Simulation summary

Rb2Na4Be2O5 (P4_2/mnm, tetragonal) by r²SCAN => calculated band-gap energy 3.19 eV
K2BH4 (P2_1/m, monoclinic) by HSE => calculated band-gap energy 0.00 eV
K2IrBr2Cl4 (I4/mmm) by HSE => calculated band-gap energy 0.77 eV
Ti3Fe8Ge (R3m, rhombohedral) by HSE => calculated band-gap energy 0.00 eV
HfCu2Ga2 (P4/nmm) by r²SCAN => calculated band-gap energy 0.00 eV
MnGaAlO4 (Cmcm, orthorhombic) by HSE => calculated band-gap energy 2.83 eV
PbCo2(AsO4)2 (R-3, rhombohedral) by HSE => calculated band-gap energy 3.86 eV
Ca3AgP (Pnma) by HSE => calculated band-gap energy 0.00 eV
KNO (C2/m, monoclinic) by HSE => calculated band-gap energy 3.87 eV
(NH4)2RuCl6 (Fm-3m, cubic) by HSE => calculated band-gap energy 1.64 eV
Na2HAsO4 (P2_1, monoclinic) by HSE => calculated band-gap energy 5.66 eV
Ca6Ge2NF (Fm-3m, cubic) by r²SCAN => calculated band-gap energy 0.44 eV